Simulation summary

| Compound | System | Method | Remark | Initial-state O 1s binding-energy shift (relative to its element's mean in the defect-free film) [eV] | Initial-state O 1s binding-energy shift (relative to the same atom without the defect) [eV] |
|---|---|---|---|---|---|
| low-density amorphous structure of InGaZnO4 at 5.53 grams per cubic centimetre | O atom (bonded to 2 Ga and 1 Zn; 2.91 Å from the defect) at an O vacancy (charge 0; the missing O was bonded to 1 In, 1 Ga and 1 Zn; nearest metals Zn at 1.4 Å, Ga at 1.7 Å, In at 1.9 Å, Zn at 2.8 Å and Zn at 3.4 Å) | r²SCAN | not checked against measurements; a learned potential made the glass; with the core hole its sign may differ | 0.17 | 0.03 |